triclinic Sn2Ge2RuP4 in P1, triclinic by DFT (LDA) => harmonic mean of the directional hole effective masses 1.228 m_e
rhombohedral Al2GaLuSe6 in R3m, rhombohedral by r2SCAN+D3(BJ)-ATM => harmonic mean of the directional hole effective masses 0.528 m_e
Rb2LiBi in Cmcm by DFT-r2SCAN (remark: doubtful) => harmonic mean of the directional hole effective masses 2.503 m_e
RbLiCdSe2 in I-4m2 by DFT-PBEsol => harmonic mean of the directional hole effective masses 0.452 m_e, G_Hill 13.19 GPa, Young's modulus (Voigt–Reuss–Hill average) 33.52 GPa, elastic constant C11 57.46 GPa, elastic constant C12 9.03 GPa
rhombohedral Hg3BeTe3S in R3m, rhombohedral by DFT-PBEsol => harmonic mean of the directional hole effective masses 0.114 m_e, G_Hill 15.61 GPa, Young's modulus (Voigt–Reuss–Hill average) 42.17 GPa, highest phonon frequency at q = 0 for the cell used in the calculation 526.2 cm⁻¹, mixing energy relative to BeHg3Te4 and BeHg3S4 in the P-43m structure 20.75 meV atom⁻¹, Poisson's ratio νH in the Hill approximation 0.351
trigonal SnCa2Se3 in P-3m1, trigonal by optB88-vdW => harmonic mean of the directional hole effective masses 0.328 m_e
orthorhombic ordered Mg0.75Hg0.25O in Cmmm, orthorhombic by DFT-PBEsol (remark: doubtful) => harmonic mean of the directional hole effective masses 1.114 m_e
trigonal ZnHg2Be3Te6 in P3m1, trigonal by rev-vdW-DF2+U (remark: doubtful: the gap is so narrow that the bands may be inverted) => harmonic mean of the directional hole effective masses 0.149 m_e
tetragonal ScSi2NbO8 in I-4m2, tetragonal by DFT-r2SCAN => harmonic mean of the directional hole effective masses 2.442 m_e, G_Hill 113.5 GPa, Young's modulus (Voigt–Reuss–Hill average) 292.8 GPa, elastic constant C11 423.2 GPa, elastic constant C12 77.16 GPa
orthorhombic ordered Ga0.75Al0.25Sb0.25As0.75 in Pmm2, orthorhombic by DFT (LDA) => harmonic mean of the directional hole effective masses 0.086 m_e
BaSrCa2Sn2 in Pmn21 by GLLB-SC => harmonic mean of the directional hole effective masses 0.396 m_e
triclinic Zn4Cd2SeS5 in P1, triclinic by MS-B86bl => harmonic mean of the directional hole effective masses 0.358 m_e
rhombohedral strontium carbonate (SrCO3) in R3m, rhombohedral by DFT-PBEsol => harmonic mean of the directional hole effective masses 1.789 m_e, G_Hill 31.69 GPa, Young's modulus (Voigt–Reuss–Hill average) 79.96 GPa, elastic constant C11 151.5 GPa, elastic constant C12 46.73 GPa [experimental value: SrCO3 (strontianite (aragonite type), Pnma): shear modulus = 32 GPa (single crystal, 298 K, aggregate from single-crystal stiffnesses, Brillouin spectroscopy)]
orthorhombic SnMgS3 in Pnma, orthorhombic by DFT-r2SCAN => harmonic mean of the directional hole effective masses 0.486 m_e
Cu2ZnI4 in I-42m by DFT-r2SCAN => harmonic mean of the directional hole effective masses 0.699 m_e
trigonal ordered Zr0.5Ti0.5SnC2 in P3m1, trigonal by DFT-PBEsol => harmonic mean of the directional hole effective masses 0.501 m_e
elpasolite dipotassium sodium hexafluoroaluminate by DFT-PBEsol (remark: doubtful) => harmonic mean of the directional hole effective masses 3.519 m_e
orthorhombic NaKCs2OI2 in Immm, orthorhombic by DFT-r2SCAN (remark: doubtful) => harmonic mean of the directional hole effective masses 3.479 m_e
trigonal Rb3ClI2 in P-3m1, trigonal by DFT-r2SCAN => harmonic mean of the directional hole effective masses 1.506 m_e
rhombohedral YInTe2 in R3m, rhombohedral by mTASK => harmonic mean of the directional hole effective masses 0.206 m_e
orthorhombic ordered CsK0.5Rb0.5Se0.5S0.5 in I212121, orthorhombic by DFT-r2SCAN (remark: doubtful) => harmonic mean of the directional hole effective masses 2.367 m_e
rhombohedral ordered Sc0.5Ga0.5N in R-3m, rhombohedral, in the ScInN2 lattice by SCAN => harmonic mean of the directional hole effective masses 0.599 m_e
tetragonal Hg2SiTe4 in I-42m, tetragonal by DFT-PBEsol => harmonic mean of the directional hole effective masses 0.151 m_e, G_Hill 12.64 GPa, Young's modulus (Voigt–Reuss–Hill average) 32.59 GPa, elastic constant C11 40.98 GPa, elastic constant C12 14.07 GPa
orthorhombic Li2SOH2 in Pmn21, orthorhombic by N12 => harmonic mean of the directional hole effective masses 0.950 m_e, G_Hill 16.34 GPa, Young's modulus (Voigt–Reuss–Hill average) 42.24 GPa, highest phonon frequency at q = 0 for the cell used in the calculation 3809 cm⁻¹, Poisson's ratio νH in the Hill approximation 0.292, polycrystalline P-wave velocity 5.819 km/s